crystal  theory  dTS(ad–Co), shortest, lowest-barrier hop [Å]  elevation above the unadsorbed surface's outermost atom at the activated state of the easiest hop [Å]  QTAIM (Bader) charge at the saddle point of the lowest-barrier hop [e]  absolute Hirshfeld spin moment of the adatom at the saddle point of the easiest hop [Bohr magnetons]
adsorbed Ru monomer on Co(0001) stretched biaxially by 3%  RPBE  2.32  1.78  -0.16  2.07